crystal & symmetry & theory & result \\
\hline
Fr3(B12H12)Cl & R-3m & r²SCAN & calculated minimum direct band gap 5.28 eV; calculated band gap including spin-orbit coupling 5.25 eV; calculated direct band gap with SOC 5.25 eV \\
Li$_{4}$CrReO$_{6}$ & C2, no. 5 & r²SCAN+U shifted to the HSE06 gap & calculated onset–gap separation (E$_{onset}$ − E$_{gap}$) 0.08 eV; E$_{onset}$ (direct absorption, α = 10/μm) 1.89 eV; absorption coefficient at 589 nm from direct transitions 2.7 per μm; maximum theoretical PV efficiency for a 0.5-micrometer-thick absorber (direct absorption only) 16.7 % \\